Simulation summary

LDA predicts that a film, in (110) orientation, of Ti3Co2Cu (t ≈ 8 Å, outermost Co atoms replaced with Ir) has a net moment of 0.0 μB/atom. r2SCAN gives Y5Ge3O (P63/mcm) a density of states within about 0.4 eV of the Fermi level of 0.381 states/eV per atom. r2SCAN gives neutral V(Sb) (site 2 of 2) in Sc4AsSb2Bi (P2/m) (32-atom host supercell) a mean outward shift of the defect site's first shell of neighbours of -0.010 Å and a largest shift of a host atom of 0.041 Å. LDA gives Sc6IrTe2 (P31m) a density of states within about 0.4 eV of the Fermi level of 1.087 states/eV per atom. r2SCAN gives the (11-20) facet of Nb2WMoC4 (P3m1) (t_film = 7.4 Å) a mean distance to the nearest neighbour of 2.116 Å, a distance between the film's outermost nuclei of 5.960 Å and a shortest distance between two atoms of 2.005 Å. r2SCAN gives Mo4AlGeC2 (Amm2) a lattice constant a of 13.02 Å, a lattice constant b of 3.069 Å, a lattice constant c of 5.313 Å, a density of 7.938 g/cm³, a mean distance to the nearest neighbour of 2.272 Å and a mean distance from Al to its 12 nearest neighbours of 2.933 Å. Stillinger-Weber (force field) predicts that Cd3HgS2SeTe (Amm2) has a transverse speed of sound in a polycrystal of 2.132 km/s and an elastic Debye temperature of 233.7 K. PBEsol gives the (001) facet of Pt5NiCu6 (Immm) (t_film = 5.7 Å) a work function of 5.4 eV. HISS gives a neutral H interstitial in Sc2IrPt (Cmmm) (32-atom cell) a density of states within about 0.4 eV of the Fermi level of 0.314 states/eV per atom. r2SCAN gives the (010) facet of ZrNi5B2 (Immm) (t_film = 15.2 Å) a work function of 4.1 eV. HSE06 gives the (010) surface of Sc2RuGeSi (C2/m) (8.1 Å film) (remark: doubtful: it includes the strain energy of another functional's geometry) a surface energy of 2.2 J/m2. OFR2 gives Ta3NbCo12 (Cmmm) a density of states within about 0.4 eV of the Fermi level of 0.932 states/eV per atom. HSE06 gives the (100) facet of ThCr2Si2-type TbFe2Ge2 (t_film = 4.0 Å) a calculated band gap of 0.0 eV. PBEsol gives Am2AsP (P4/mmm) a volume of 23 Å³/atom. optPBE-vdW gives neutral V(Cs) in Cs2Mn3Te4 (Ibam) (relative to the pure elements, supercell of 36 atoms) (remark: not the ground state; doubtful: it includes the strain energy of another functional's geometry) a defect formation energy of 2.5 eV. rev-vdW-DF2 gives Sc3Ni2In4 (P-6) a density of states within about 0.4 eV of the Fermi level of 0.448 states/eV per atom. AM05 gives Pd(In) in 2H-indium(III) arsenide (Pd doping level: 5.56%) a calculated gap between filled and empty levels of 0.000 eV. SCAN+rVV10 predicts that Cd substituting for In (13-fold site) in In8GaSn6 (R-3) (1 in 16) (remark: doubtful: it includes the strain energy of another functional's geometry) has a substitution energy of 0.3 eV. PBEsol gives neutral Mg(Zr) (site 2 of 2) in MgZr3N (Pmmm) (relative to the pure elements, supercell of 30 atoms) a defect formation energy of 1.2 eV. SevenNet-0 (machine-learned potential) predicts that the (11-20) facet of HgZnSeTe (P3m1) (t_film = 10.7 Å) has a surface energy of 0.1 J/m2. HSE06 gives the (010) facet of Hg3SSe2 (Cc) (t_film = 19.3 Å) a calculated band gap of 0.6 eV. r2SCAN predicts that Li(Mg) (site 1 of 5) in Mg5Zn3O8 (P3m1) (1 out of 15) has a calculated widest gap near the Fermi level of 2.410 eV and a calculated gap between filled and empty levels of 0.000 eV. r²SCAN+SOC gives neutral As(S) (site 1 of 2) in Sc8As4S3 (C2/m) (relative to the pure elements, supercell of 30 atoms) a defect formation energy of 1.1 eV. vdW-DF-C09 gives the (010) surface of Zr2TiN (Immm) (4.1 Å film) a density of states within about 0.2 eV of the Fermi level of 0.731 states/eV per atom.